Simulation summary

Ga4Mg3Ca (space group P4/mmm) by r2SCAN => 450 nm reflectance 63 %, 550 nm reflectance 79 %, 633 nm reflectance 87 %, 650 nm reflectance 88 %
Ga3PdSr3Ge2 (space group P-62m) by r2SCAN => electric field gradient (EFG) V_zz at strontium nuclei 2.94 ×10²¹ V/m², asymmetry parameter of the electric field gradient at Sr 0.20, size of the Sr NMR quadrupolar coupling C_Q 21.7 MHz, maximum strontium nuclear quadrupole resonance (NQR) frequency 3.60 MHz, electric field gradient (EFG) V_zz at palladium nuclei -4.62 ×10²¹ V/m², asymmetry parameter of the electric field gradient at Pd 0.00